CuS(0001)/Bi2Te3(0001) / r2SCAN+rVV10 / shortest distance across: 2.80 Å
Ge(100)/c-BN(100) / r2SCAN+rVV10 / shortest distance across: 1.91 Å
Mo2C(010)/rhombohedral Ga2O3(10-11) / r2SCAN+rVV10 / shortest distance across: 2.05 Å / interface dipole: -1.13 eV
SiC2N4(110)/CaF2(110) / r2SCAN+rVV10 / shortest distance across: 2.75 Å